First-principles data

| Formula | Symmetry | System | Method | Result |
|---|---|---|---|---|
| HgAsO3 | #162 | - | r2SCAN+rVV10 | density 6.91 g/cm³; energy above competing phases -8 meV/atom; cohesive energy 3.56 eV/atom |
| NiCaSi | #62 | - | r2SCAN+rVV10 | volume 16.8 Å³ per atom |
| LaAlH6 | R-3m | - | HSE06 | theoretical band gap 3.38 eV |
| K2Ge2O3 | R-3m | - | HSE06 | formation energy -1.46 eV per atom |
| TiO5Se | #14 | - | HSE06 | theoretical band gap 4.75 eV |
| double perovskite strontium magnesium tungstate | #87 | - | r2SCAN | static dielectric constant 20.9 |
| AlCuLi2As2 | #72 | - | r2SCAN+rVV10 | lowest optical vibration at Γ 65 cm⁻¹; highest vibration at Γ, with the longitudinal shift 391 cm⁻¹ |
| PtZrSi | #62 | - | r2SCAN+D4 | magnetic moment 0.00 μB per atom |
| KCuZrS3 | Cmcm | - | r2SCAN+rVV10 | formation energy -1.50 eV per atom |
| TiZr3O8 | #1 | - | HSE06 | theoretical least direct gap 4.95 eV |
| GaCa2SeBr5 | #156 | - | HSE06 | theoretical least direct gap 2.25 eV |
| ZrMoTc2 | Fm-3m | - | r2SCAN | phonon-limited resistivity at 300 K along the best direction in r2SCAN 13.31 μΩ cm; ratio of the highest to the lowest resistivity by direction in r2SCAN 1; phonon-limited resistivity at 77 K by Ziman's formula in r2SCAN 1.58 μΩ cm; rise of the phonon-limited resistivity with temperature at 300 K in r2SCAN 0.376 % per K; Drude lifetime of the electrons at 300 K in r2SCAN 21.0 fs; plasma energy in r2SCAN 4.18 eV |
| VLiK2Cl6 | #225 | - | r2SCAN+rVV10 | magnetic moment 0.00 μB per atom |
| CoTaP | #62 | wavelength: 633, thickness: 10 | r2SCAN, from the optical spectrum | plasma energy of the free electrons 2.69 eV |
| ScLiTe2 | #141 | - | r2SCAN | static dielectric constant 29.1 |
| Sc3PtBe3Si2 | P-62m | - | r2SCAN | density 5.11 g/cm³; energy above competing phases 32 meV/atom; cohesive energy 5.01 eV/atom; states at Fermi level 0.36 per eV per atom |